Calculations on Nb12CuPb3 (space group Fm-3) with PET-MAD-S 1.6 (machine-learned potential) yield an isotropic aggregate V_S of 2.222 km s⁻¹ and a Debye temperature (elastic) of 279.6 K.

With MACE-MPA-0 (machine-learned potential), we obtain for Al2Au2YSr (space group No. 31) an isotropic aggregate V_S of 1.840 km s⁻¹ and a Debye temperature (elastic) of 217.3 K.

Calculations on Hf4O3N2 (space group C2/m) with MACE-MPA-0 (machine-learned potential) yield an isotropic aggregate V_S of 2.195 km s⁻¹ and a Debye temperature (elastic) of 313.3 K.

With PET-OMat-S (machine-learned potential), we obtain for Sc3LuGe4 (space group No. 8) an isotropic aggregate V_S of 3.033 km s⁻¹ and a Debye temperature (elastic) of 369.0 K.

Calculations on Zr6CN4O (space group No. 5) with MACE-MPA-0 (machine-learned potential) yield an isotropic aggregate V_S of 4.235 km s⁻¹ and a Debye temperature (elastic) of 606.6 K.

With DFT (PBEsol), we obtain for Pb6S2Te3Se (space group Cm) an isotropic aggregate V_S of 1.858 km s⁻¹ and a Debye temperature (elastic) of 198.3 K.

With PET-OMat-S (machine-learned potential), we obtain for Nb3TaB4 (space group No. 221) an isotropic aggregate V_S of 3.938 km s⁻¹ and a Debye temperature (elastic) of 564.3 K.

Calculations on RuOsNa2F12 (space group No. 5) with SevenNet-0 (machine-learned potential) yield an isotropic aggregate V_S of 1.338 km s⁻¹ and a Debye temperature (elastic) of 177.5 K.

Calculations on Al4Cu4Te3SeS4 (space group No. 1) with PET-MAD-S 1.6+D3(BJ) (machine-learned potential) yield an isotropic aggregate V_S of 2.544 km s⁻¹ and a Debye temperature (elastic) of 304.8 K.

Calculations on Sn2Al2GaRhSc3 (space group No. 38) with DFT (PBEsol) yield an isotropic aggregate V_S of 3.177 km s⁻¹ and a Debye temperature (elastic) of 393.1 K.

With hybrid DFT (HSE06), we obtain for Ba2Cu2S3O (space group Fmmm) an isotropic aggregate V_S of 2.015 km s⁻¹ and a Debye temperature (elastic) of 240.0 K.

With PET-MAD-S 1.6 (machine-learned potential), we obtain for La8Si7Ge (space group No. 8) an isotropic aggregate V_S of 2.316 km s⁻¹ and a Debye temperature (elastic) of 260.6 K.